Compound, System, Theory, Remark, Result
Si(111) with one F bonded to every outermost Si atom, "etch step (*Si)3SiF + CF2(g) → (*Si)2SiF-CF2-*Si (CF2 inserting into the Si-Si back bond), 1.15 nm² slab cell", rev-vdW-DF2//r2SCAN+rVV10, r2SCAN+rVV10 missed its lab check on barriers, "E(TS) − E(adsorbed state) 0.17 eV; TS energy relative to separated reactants 0.04 eV; reverse barrier 1.03 eV; Ea,overall (largest rise from any state to a later one) 0.17 eV"
bare amorphous HfO2 surface, "reaction SiMe3(NMe2) → SiMe3* + NMe2* (SiMe3(NMe2) = (dimethylamino)trimethylsilane), in-plane cell area 1.19 nm²", optB88-vdW//r2SCAN+rVV10, r2SCAN+rVV10 missed its lab check on barriers; a lower path may exist; one patch of a glass that a learned potential made, surface reaction barrier starting from the adsorbed state 0.88 eV; TS energy relative to separated reactants -0.89 eV
non-crystalline SiO2 with 4.1 surface OH per nm², "reaction O-H* + SiMe3(NMe2) → O-SiMe3* + HNMe2 (first ligand exchange), in-plane supercell area 1.45 nm²", HSE06-D3(BJ)//r2SCAN+rVV10, r2SCAN+rVV10 missed its lab check on barriers; a barrierless path may exist; a higher saddle may lie on the way; one patch of a glass that a learned potential made; the saddle covers only a later part of the step, "Ea from the start of the path 0.79 eV; transition state energy with respect to the isolated reactants -0.64 eV; reverse barrier height with respect to the products in their adsorbed state 0.92 eV; ΔE‡_overall, largest rise from any state to a subsequent one, desorption step included 0.79 eV"
"H-covered Si0.5Ge0.5(100) surface (2×1, 1 H on each dimer atom)", "etch step (*Ge)2(*SiH)GeH + NF2(g) → (*Ge)2(*SiH)Ge• + NHF2(g) (NF2• taking H), A_cell = 1.22 nm²", HSE06-D3(BJ)//r2SCAN+rVV10, this method missed its lab check on barriers; one random arrangement of the alloy; semilocal DFT tends to lower or remove radicals' barriers, "E_act (adsorbed reactants → TS) 0.37 eV; barrier height relative to the separated reactants 0.26 eV; energy barrier for the back reaction from the adsorbed product complex 0.64 eV; ΔE_overall (maximum of later-state minus earlier-state energy, incl. desorption) 0.37 eV"
β-Si3N4(0001) with 6.0 Si-H and 6.0 NH per nm², "etch step (*N)2(*NH)SiH + HF(g) + H2O(g) → (*N)2(*NH)SiF + H2(g) + H2O(g) (HF replacing H, with H2O as the proton's relay), 1.50 nm² slab cell", rev-vdW-DF2//r2SCAN+rVV10, r2SCAN+rVV10 missed its lab check on barriers, E(TS) − E(adsorbed state) 1.56 eV; TS energy relative to separated reactants 0.66 eV; energy barrier of the back reaction from the adsorbed products 2.50 eV
clean (100) surface of TiN, "reaction SiMe3(NMe2) → SiMe3* + NMe2* (SiMe3(NMe2) = (dimethylamino)trimethylsilane), in-plane cell area 1.16 nm²", optB88-vdW//r2SCAN+rVV10, r2SCAN+rVV10 missed its lab check on barriers, surface reaction barrier starting from the adsorbed state 1.29 eV; TS energy relative to separated reactants 0.13 eV
2×1-reconstructed clean Ge(001), "reaction Ge2H6(g) → Ge2H5* + H* (dissociative adsorption) at neighbouring atoms of two dimers in one row (bare Ge and bare Ge), in-plane supercell area 2.56 nm²", RPBE//r2SCAN+rVV10, r2SCAN+rVV10 missed its lab check on barriers, "barrier height referenced to the adsorbed state 0.47 eV; transition state energy with respect to the isolated reactants 0.67 eV; reverse barrier 1.38 eV; Ea,overall (largest energy increase from any state to a later one) 0.67 eV"
"hydroxyl-terminated α-Al2O3(0001), 15.3 bridging OH per nm²", "reaction O-AlMe(OiPr)* → O-AlHMe* + Me2C=O (β-hydride elimination; following O-H* + AlMe2(OiPr) → O-AlMe(OiPr)* + CH4; the grafted Al is bonded to one O and one OH of the surface), in-plane supercell area 1.37 nm²", HSE06-D3(BJ)//r2SCAN+rVV10, not checked against measurements; a lower path may exist, "E_act 2.42 eV; reverse barrier height with respect to the products in their adsorbed state 0.55 eV; ΔE‡_overall, largest rise from any state to a subsequent one, desorption step included 2.54 eV"